When gaseous ZnCl2(OMe2) (name: dichloro(dimethyl ether)zinc) is calculated with ωB97X-D3(BJ), the center–ligand internuclear distance R(Zn–Cl) is 2.135 Å, the zinc–oxygen distance is 2.083 Å, the Cl–Zn–Cl angle is 150 deg and the angle subtended at Zn by Cl and O is 105 deg. We ran PBE0-D3(BJ) on gaseous [ZnCl(NEt2)]2 and found that its d(Zn-Cl), centre to ligand is 2.127 Å, its d(Zn-N), centre to ligand is 2.016 Å, its q(Zn) of the central atom, IAO is 1.35 e, its Bader charge of the central Zn atom is 1.12 e and its spacing between the two central atoms is 2.738 Å. We ran ωB97X-D3(BJ) on the product complex of the vapor-phase ligand redistribution CrO<sub>2</sub>Cl<sub>2</sub> + Zn(C<sub>2</sub>H<sub>5</sub>)<sub>2</sub> → CrO<sub>2</sub>(C<sub>2</sub>H<sub>5</sub>)Cl + Zn(C<sub>2</sub>H<sub>5</sub>)Cl (calculated as a singlet) and found that its distance between the Zn and Cl atoms that become bonded in the reaction is 2.14 Å and its Zn–Cl Mayer BO (bond made in the reaction) is 0.94. We ran ωB97X-D3(BJ) on gaseous ZnCl(NiPr2) (name: chloro(diisopropylamido)zinc) and found that its zinc–chlorine distance is 2.099 Å, its zinc–nitrogen distance is 1.811 Å and its angle subtended at Zn by Cl and N is 180 deg. We ran ωB97X-D3(BJ) on the reactant complex of the gas-phase ligand exchange IrCl3 + Zn(C2H5)2 → Ir(C2H5)Cl2 + Zn(C2H5)Cl (triplet) and found that its distance between the Zn and Cl atoms that become bonded in the reaction is 2.37 Å and its Zn–Cl Mayer BO (bond made in the reaction) is 0.49. When the product complex of the vapor-phase ligand redistribution IrCl(CO)<sub>3</sub> + Zn(C<sub>2</sub>H<sub>5</sub>)<sub>2</sub> → Ir(C<sub>2</sub>H<sub>5</sub>)(CO)<sub>3</sub> + Zn(C<sub>2</sub>H<sub>5</sub>)Cl (calculated as a singlet) is calculated with ωB97X-D3(BJ), the distance between the Zn and Cl atoms that become bonded in the reaction is 2.16 Å and the Zn–Cl Mayer BO (bond made in the reaction) is 0.95. When the product complex for the gas-phase ligand-exchange reaction IrCl3 + Zn(C2H5)2 → Ir(C2H5)Cl2 + Zn(C2H5)Cl (triplet electronic state) is calculated with ωB97X-D3(BJ), the distance between the Zn and Cl atoms that become bonded in the reaction is 2.27 Å and the Zn–Cl Mayer BO (bond made in the reaction) is 0.65. When the transition state for the gas-phase silylation reaction ZnCl<sub>2</sub> + Si<sub>2</sub>H<sub>6</sub> → Zn(SiH<sub>3</sub>)Cl + SiH<sub>3</sub>Cl (on the S = 0 spin surface) is calculated with ωB97X-D3(BJ), the r(Zn–Cl) for the bond being broken is 2.37 Å, the bond order (Mayer) of the Zn–Cl bond undergoing cleavage is 0.51, the length of the Si-Si bond being cleaved is 2.66 Å, the Mayer bond order of the breaking Si-Si bond is 0.48, the d(Zn–Si) of the forming bond is 2.44 Å and the Mayer bond order between the bond-forming Zn and Si atoms is 0.61. We ran ωB97X-D3(BJ) on gaseous ZnCl(OPh) (name: chloro(phenoxo)zinc) and found that its zinc–chlorine distance is 2.080 Å, its zinc–oxygen distance is 1.782 Å and its angle subtended at Zn by Cl and O is 176 deg. When the product complex for the gas-phase ligand-exchange reaction RhCl(PF3)2 + Zn(C2H5)2 → Rh(C2H5)(PF3)2 + Zn(C2H5)Cl (calculated as a singlet) is calculated with ωB97X-D3(BJ), the distance between the Zn and Cl atoms that become bonded in the reaction is 2.31 Å and the Zn–Cl Mayer BO (bond made in the reaction) is 0.61. When gaseous ZnCl⁻ (singlet, anion of: zinc monochloride) is calculated with ωB97X-D3(BJ), the zinc–chlorine distance is 2.480 Å. We ran ωB97X-D3(BJ) on the transition structure for formation of MoO<sub>2</sub>(C<sub>2</sub>H<sub>5</sub>)Cl and Zn(C<sub>2</sub>H<sub>5</sub>)Cl via gas-phase ligand exchange of MoO<sub>2</sub>Cl<sub>2</sub> with Zn(C<sub>2</sub>H<sub>5</sub>)<sub>2</sub> (on the S = 0 spin surface) and found that its d(Zn–Cl) of the forming bond is 2.96 Å and its Mayer bond order between the bond-forming Zn and Cl atoms is 0.06. We ran ωB97X-D3(BJ) on the transition state of the gas-phase ligand exchange RhCl3 + Zn(C2H5)2 → Rh(C2H5)Cl2 + Zn(C2H5)Cl (singlet path) and found that its d(Zn–Cl) of the forming bond is 4.44 Å and its Mayer bond order between the bond-forming Zn and Cl atoms is 0.00. When the gas-phase ligand exchange ZnCl2 + SiH3N(CH3)2 → Zn(N(CH3)2)Cl + SiH3Cl is calculated with ωB97X-D3(BJ), the distance between the Zn and Cl atoms of the reacting bond in the first reactant is 2.08 Å, the Zn–Cl Mayer bond order in the first reactant (reacting bond) is 1.10, the Hirshfeld charge q_Zn in reactant 1 is 0.56 e, the Si–N bond length (reacting bond, second reactant) is 1.72 Å, the Mayer bond order in reactant 2 of the Si–N bond involved in the reaction is 1.11 and the charge on the silicon centre in the second reactant by Hirshfeld partitioning is 0.34 e. We ran ωB97X-D3(BJ) on gaseous ZnCl(NH2) (name: amidochlorozinc) and found that its zinc–chlorine distance is 2.093 Å, its zinc–nitrogen distance is 1.811 Å and its angle subtended at Zn by Cl and N is 176 deg. When the reactant complex of the gas-phase ligand exchange RhCl(PF3)2 + Zn(C2H5)2 → Rh(C2H5)(PF3)2 + Zn(C2H5)Cl (singlet) is calculated with ωB97X-D3(BJ), the distance between the Zn and Cl atoms that become bonded in the reaction is 2.61 Å and the Zn–Cl Mayer BO (bond made in the reaction) is 0.24. When the product complex of the vapor-phase ligand redistribution WCl<sub>6</sub> + Zn(C<sub>2</sub>H<sub>5</sub>)<sub>2</sub> → W(C<sub>2</sub>H<sub>5</sub>)Cl<sub>5</sub> + Zn(C<sub>2</sub>H<sub>5</sub>)Cl (calculated as a singlet) is calculated with ωB97X-D3(BJ), the distance between the Zn and Cl atoms that become bonded in the reaction is 2.15 Å and the Zn–Cl Mayer BO (bond made in the reaction) is 0.93. When the entrance-channel complex of the gas-phase ZnCl<sub>2</sub> + AlH(CH<sub>3</sub>)<sub>2</sub> → ZnHCl + Al(CH<sub>3</sub>)<sub>2</sub>Cl exchange reaction (calculated as a singlet) is calculated with ωB97X-D3(BJ), the zinc–chlorine distance for the bond that the reaction cleaves is 2.30 Å, the Zn-Cl Mayer bond order (bond broken by the reaction) is 0.61, the aluminum–hydrogen distance for the bond that the reaction cleaves is 1.58 Å, the Al-H Mayer bond order (bond broken by the reaction) is 0.96, the distance between the Zn and H atoms that become bonded in the reaction is 3.65 Å and the Zn–H Mayer BO (bond made in the reaction) is 0.00. When the reaction of ZnCl<sub>2</sub> with Si<sub>2</sub>H<sub>6</sub> to form Zn(SiH<sub>3</sub>)Cl and SiH<sub>3</sub>Cl in the gas phase is calculated with ωB97X-D3(BJ), the distance between the Zn and Cl atoms of the reacting bond in the first reactant is 2.08 Å, the Zn–Cl Mayer bond order in the first reactant (reacting bond) is 1.10, the Hirshfeld charge q_Zn in reactant 1 is 0.56 e, the Si–Si distance of the second reactant's reacting bond is 2.33 Å, the Mayer bond order of the reactive silicon–silicon bond in reactant 2 is 0.95 and the Hirshfeld partial charge on Si at the reaction site of the second reactant is 0.2 e. We ran ωB97X-D3(BJ) on the gas-phase protolysis ZnCl2 + CH3OH → Zn(CH3O)Cl + HCl and found that its distance between the Zn and Cl atoms of the reacting bond in the first reactant is 2.08 Å, its Zn–Cl Mayer bond order in the first reactant (reacting bond) is 1.10, its Hirshfeld charge q_Zn in reactant 1 is 0.56 e, its H–O bond length (reacting bond, second reactant) is 0.96 Å and its Mayer bond order in reactant 2 of the H–O bond involved in the reaction is 0.98. When gaseous ZnCl(NHtBu) is calculated with PBE0-D3(BJ), the d(Zn-Cl), centre to ligand is 2.076 Å, the d(Zn-N), centre to ligand is 1.796 Å, the q(Zn) of the central atom, IAO is 1.33 e and the Bader charge of the central Zn atom is 1.08 e. We ran ωB97X-D3(BJ) on gaseous ZnCl(iPr-amd) (name: chloro(N,N'-diisopropylacetamidinato)zinc) and found that its zinc–chlorine distance is 2.128 Å, its shortest centre–ligand Zn–N bond distance is 2.003 Å, its max. central atom-ligand distance d(Zn-N) is 2.008 Å, its smallest angle subtended at zinc by its chlorine and nitrogen neighbours is 146 deg, its θ<sub>max</sub>(Cl–Zn–N) is 147 deg and its N–Zn–N angle is 67 deg. We ran ωB97X-D3(BJ) on the reaction of ZnCl<sub>2</sub> with SiHCl<sub>3</sub> to form Zn(SiCl<sub>3</sub>)Cl and HCl in the gas phase and found that its distance between the Zn and Cl atoms of the reacting bond in the first reactant is 2.08 Å, its Zn–Cl Mayer bond order in the first reactant (reacting bond) is 1.10, its Hirshfeld charge q_Zn in reactant 1 is 0.56 e, its H–Si bond length (reacting bond, second reactant) is 1.47 Å and its Mayer bond order in reactant 2 of the H–Si bond involved in the reaction is 0.94. We ran ωB97X-D3(BJ) on the product complex of the vapor-phase ligand redistribution TaCl<sub>5</sub> + Zn(C<sub>2</sub>H<sub>5</sub>)<sub>2</sub> → Ta(C<sub>2</sub>H<sub>5</sub>)Cl<sub>4</sub> + Zn(C<sub>2</sub>H<sub>5</sub>)Cl (calculated as a singlet) and found that its distance between the Zn and Cl atoms that become bonded in the reaction is 2.41 Å and its Zn–Cl Mayer BO (bond made in the reaction) is 0.43.